{"formula": "scotlandite (lead sulfite)", "case": "shear strain of +2.4% between the [010] and [100] directions", "xc": "LAK", "hole mass (harmonic mean over directions) [m_e]": 2.921, "energy relative to the unstrained cell [meV/atom]": 0.797, "shear stress [GPa]": 0.717}
{"formula": "Mo8Ir", "sg": "I4/mmm", "xc": "MS0", "calculated band gap [eV]": 0.00}
{"formula": "Li3NbS2Se2", "sg": "Cmm2", "xc": "PET-OMat-S (machine-learned potential)", "formation energy [eV per atom]": -1.09}
{"formula": "FePd2Ni", "sg": "P2/m", "case": "at 8 gigapascals", "xc": "revTPSS", "density of states within about 0.2 eV of the Fermi level [states/eV per atom]": 0.888, "mean Fermi velocity [10⁵ m/s]": 3.260, "spin polarisation near the Fermi level [%]": -68.08, "largest spin moment on one atom [μB]": 3.035}
{"formula": "Ni3Fe", "sg": "Pmmm", "xc": "PBEsol", "energy relative to the Pm-3m structure [meV/atom]": 34.39, "Poisson's ratio (Hill average)": 0.295, "longitudinal speed of sound in a polycrystal [km/s]": 6.337, "transverse speed of sound in a polycrystal [km/s]": 3.415, "elastic Debye temperature [K]": 516.9, "experiment": "Ni3Fe (phase not stated): Debye temperature = 400 K (calorimetric, approximate value, specific heat)"}
{"formula": "Pb3Ge5Se2Te6", "sg": "Cm", "case": "-1% uniaxial deformation along [100]", "xc": "r2SCAN", "volume [Å³ per atom]": 29.6}
{"formula": "TaPtSi", "sg": "Pnma", "xc": "PET-OMat-S (machine-learned potential)", "formation energy [eV per atom]": -0.74}
{"formula": "Au2MgGeS4", "sg": "Pmn2_1", "xc": "PBEsol", "mean electron effective mass [electron masses]": 0.42}
{"formula": "Ag2CuSiO4", "sg": "I-4", "xc": "BEEF-vdW", "density of states within about 0.2 eV of the Fermi level [states/eV per atom]": 0.655, "spin polarisation near the Fermi level [%]": -88.89, "largest spin moment on one atom [μB]": 0.522}
{"formula": "LiBa4Bi3O12", "sg": "Im-3m", "case": "-1% uniaxial strain along [111]", "xc": "HSE06", "remark": "doubtful: two programs disagree under PBEsol", "calculated band gap [eV]": 2.07}
{"formula": "CaLa3Se4", "sg": "Cmmm", "xc": "optB88-vdW", "density of states within about 0.2 eV of the Fermi level [states/eV per atom]": 0.456, "shear modulus (Hill average) [GPa]": 32.61, "Young's modulus (Hill average) [GPa]": 84.03, "Poisson's ratio (Hill average)": 0.289, "longitudinal speed of sound in a polycrystal [km/s]": 4.389, "transverse speed of sound in a polycrystal [km/s]": 2.393}
{"formula": "SrAsH", "sg": "R3m", "case": "biaxially strained by -1.5% in the (0001) plane", "xc": "PET-OMat-S+D3(BJ) (machine-learned potential)", "volume [Å³ per atom]": 21.2}
{"formula": "RbBeAs", "sg": "P6_3/mmc", "xc": "RS-DDH", "calculated band gap [eV]": 1.53}
{"formula": "B2PAs", "sg": "I-42d", "case": "+0.8% uniaxial strain along [001]", "xc": "r2SCAN+rVV10", "volume [Å³ per atom]": 12.6}
{"formula": "CuAs2O6", "sg": "P-1", "case": "-1.6% uniaxial deformation along [010]", "xc": "r2SCAN+D3(BJ)", "net magnetic moment [μB per atom]": 0.11}
{"formula": "barium ozonide", "sg": "C2/c", "case": "shear strain of +3.6% between the [001] and [010] directions", "xc": "r2SCAN", "density of states within about 0.4 eV of the Fermi level [states/eV per atom]": 0.620, "energy relative to the unstrained cell [meV/atom]": 1.392, "shear stress [GPa]": 0.755}